According to HSE06, a La vacancy (V_La) in rhombohedral LaAlO3 (R-3c, No. 167) (ground-state configuration in each charge state) (remark: rough, as the host's stress is far from linear; not checked against measurements) has a shift per unit pressure of the (-2/-3) defect level measured from the valence band edge, ET − EV of 1 meV/GPa and a pressure dependence of the (-2/-3) level depth below EC, d(EC − ET)/dP of -10 meV/GPa.